- amorphous InZnO_x (In/Zn = 1/2), Zn atom (bonded to 4 O; 2.49 Å from the defect) at an O vacancy holding two H (charge +2; as one H on metal and a hydroxyl; the missing O was bonded to 1 In and 3 Zn; nearest metals Zn at 1.7 Å, In at 1.9 Å, Zn at 2.2 Å, Zn at 2.7 Å and In at 3.3 Å): HSE06 on r2SCAN geometries (remark: such values missed their lab check; a learned potential made the glass) C_Q(⁶⁷Zn) 34.4 MHz
- C-doped 2H-MoS2 (P63/mmc) with 2.08% of S sites substituted (7.7×10²⁰ cm⁻³), bulk layered crystal, periodic array of neutral dopants, at the undoped r2SCAN+rVV10 lattice, no spin-orbit coupling: TASK on r2SCAN+rVV10 geometries (remark: not checked against measurements) doped-to-pristine valence band velocity ratio with band folding removed, at the level reached by one hole per dopant 0.77, retained spectral weight of the unfolded valence band at the energy corresponding to one hole per dopant 81 %, C contribution to the valence band at the one-hole-per-dopant level 1.8 %, percentage of valence-band character on the replaced atom in the pristine host at the Fermi energy set by one hole per dopant 0.7 %
- ZrO2 (polar orthorhombic, Pca2_1) with Mg on 3.12% of cation sites and O-site vacancies of which 1.56% of O sites are compensating and 1.56% uncompensated, stress-free, one quasi-random Zr31MgO62 cell, uniform polarization reversal with oxygen crossing the cation planes, through Pbcm: r2SCAN (remark: the same calculation in r2SCAN+rVV10 missed its lab check; real films switch at far lower fields) intrinsic switching field from the maximum slope of the energy path, forward 14.0 MV/cm, intrinsic switching field from the maximum slope of the energy path, backward 13.7 MV/cm
- nitrogen diffusion along the CSL heterointerface of Rh(111) and O-terminated low-quartz SiO2(0001), matched at 13:4 surface cells, rotated by 13.9°, SiO2 strained by -1.5% and -1.5%: RPBE (remark: the same calculation in r2SCAN missed its lab check; an idealized interface; some host atoms leave their sites in the lowest form) segregation energy, E_seg, with respect to the most stable bulk site in Rh (negative for attraction) -0.86 eV
- oxygen interstitial defect in a-Ga-Zn-O, Ga/Zn = 1/1, at a site where it rests at charge 0 as a peroxide ion, with O bonded to Ga at 1.93 Å, Zn at 2.02 Å, and O bonded to Zn at 1.96 Å, Zn at 1.96 Å: DD-PBE0 (remark: a learned potential made the glass; not checked against measurements, and a related check on crystals missed; a single hole may be bound too weakly; one site in one model; may include the glass's own relaxation) (0/-1) charge transition level below the CBM 1.73 eV, (-1/-2) charge transition level below the CBM 2.16 eV, acceptor ionization energy (0/-1) 2.68 eV, (-1/-2) charge transition level above the VBM 2.25 eV
- IGZO (space group P2/m), tungsten dopant on an indium site (WIn), Ga and Zn ordered in rows, charge +1, spin 1, on the In site with 6 O at a mean 2.19 Å, about C2h symmetry, nucleus: In with 6 O at 2.14 to 2.24 Å, 3.33 Å from the atom with the most spin, mean of 4 alike: PBEsol on HSE06 geometries (remark: sensitive to the k-mesh) CQ(¹¹⁵In) 148 MHz, Voronoi spin population of the atom 0.028 electrons
- amorphous In-Ga-Zn oxide (In:Ga:Zn = 3:1:1), H atom (neighbours Ga at 1.59 Å (which has 3 O), In at 2.32 Å (5 O); nearest O at 2.34 and 2.69 Å) at an O vacancy holding one H (charge +1; as H on metal; the missing O was bonded to 2 In, 1 Ga and 1 Zn; nearest metals Ga at 1.8 Å, Zn at 2.3 Å, In at 2.6 Å, In at 2.9 Å and In at 3.1 Å): r2SCAN (remark: such values missed their lab check, which had only other elements; a learned potential made the glass) ²H QCC (C_Q) 0.059 MHz, quadrupole asymmetry parameter η 0.23
- gaseous PdCpH, name: (cyclopentadienyl)hydridopalladium: B2GP-PLYP-D3(BJ)//ωB97X-D3(BJ) (remark: not checked against measurements) vertical ionization energy 7.59 eV, AIE (cation rearranges) 6.59 eV, VEA 0.99 eV, adiabatic electron affinity (AEA) 1.37 eV